Task: estimate the DFT-HSE06 result for H in an interstitial position in tetragonal magnesium fluoride.
Answer: shortest H–F bond length, q = +1 1.11 angstrom and shortest H–Mg bond length, q = -1 1.98 angstrom